r²SCAN predicts that S substituting for Si at the coincidence interface of tetragonal MoSi2(110) with N-terminated wurtzite AlN(000-1) (most stable site, one solute atom per 0.71 nm², matched at 4:9 surface cells, rotated by 0.1°, AlN strained by -2.8% and -3.1%) (remark: an idealized interface, with no sites tried inside the AlN) has a smallest S-Si spacing around the S solute of 2.23 Å, a smallest S-Mo spacing around the S solute of 2.53 Å, a Bader charge on the S solute atom of -1.10 e and a Voronoi volume V<sub>V</sub> of solute S of 16.6 Å3.

r²SCAN gives S on a Si site at the Σ5 (310)[001] symmetric tilt grain boundary of CaF2-type NiSi<sub>2</sub> (most stable site, one solute atom per 0.92 nm²) a smallest S-Si spacing around the S solute of 2.17 Å, a smallest S-Ni spacing around the S solute of 2.21 Å, a Bader charge on the S solute atom of -1.32 e and a Voronoi volume V<sub>V</sub> of solute S of 17.2 Å3.

r²SCAN predicts that S occupying Mo sites at the coincidence-lattice interface of tetragonal MoSi<sub>2</sub>(110) against Ta-terminated TaN(0001) (WC structure) (most stable site, one solute atom per 0.71 nm², matched at 4:9 surface cells, rotated by 0.1°, TaN strained by 2.8% and 2.5%) (remark: an idealized interface, with no sites tried inside the TaN) has a smallest S-Si spacing around the S solute of 2.15 Å, a smallest S-Ta spacing around the S solute of 2.31 Å, a Bader charge on the S solute atom of -1.36 e and a Voronoi volume V<sub>V</sub> of solute S of 14.9 Å3.

r²SCAN gives S substituting for Mo at the coincidence interface of tetragonal MoSi2(110) with β-Si3N4(0001) (most stable site, one solute atom per 0.53 nm², matched at 3:1 surface cells, rotated by 29.9°, Si3N4 strained by 3.1% and 2.8%) (remark: an idealized interface, with no sites tried inside the Si3N4) a smallest S-Si spacing around the S solute of 2.12 Å, a smallest S-N spacing around the S solute of 2.86 Å, a Bader charge on the S solute atom of -1.42 e and a Voronoi volume V<sub>V</sub> of solute S of 16.7 Å3.

r²SCAN predicts that S substituting for Co at the Σ9 (221)[1-10] symmetric tilt grain boundary in fluorite CoSi2 (most stable site, one solute atom per 1.27 nm²) has a smallest S-Si spacing around the S solute of 2.20 Å, a smallest S-Co spacing around the S solute of 2.37 Å, a Bader charge on the S solute atom of -1.39 e and a Voronoi volume V<sub>V</sub> of solute S of 14.3 Å3.

r²SCAN gives S at the metal/ceramic-type coincidence boundary joining Ir(111) to the Si-terminated (111) face of 3C-SiC (most stable site, one solute atom per 0.77 nm², matched at 4:3 surface cells, rotated by 30°, SiC strained by 1.9% and 1.9%) (remark: an idealized interface, with no sites tried inside the SiC) a smallest S-Si spacing around the S solute of 2.14 Å, a smallest S-Ir spacing around the S solute of 2.26 Å, a Bader charge on the S solute atom of -0.75 e and a Voronoi volume V<sub>V</sub> of solute S of 15.6 Å3.

r²SCAN predicts that S substituted for Si at the (211) twin boundary of C11b-type MoSi<sub>2</sub> (most stable site, one solute atom per 0.85 nm²) has a smallest S-Si spacing around the S solute of 2.26 Å, a smallest S-Mo spacing around the S solute of 2.51 Å, a Bader charge on the S solute atom of -1.11 e and a Voronoi volume V<sub>V</sub> of solute S of 14.1 Å3.

r²SCAN predicts that S at the metal/ceramic-type coincidence boundary joining Cu(111) to the Si-terminated (111) face of 3C-SiC (most stable site, one solute atom per 0.72 nm², matched at 13:9 surface cells, rotated by 13.9°, SiC strained by -1.4% and -1.4%) (remark: an idealized interface, with no sites tried inside the SiC) has a smallest S-Si spacing around the S solute of 2.20 Å, a smallest S-Cu spacing around the S solute of 2.53 Å, a Bader charge on the S solute atom of -1.07 e, an atomic magnetic moment of the S solute, Hirshfeld partitioning of 0.00 Bohr magnetons and a Voronoi volume V<sub>V</sub> of solute S of 13.2 Å3.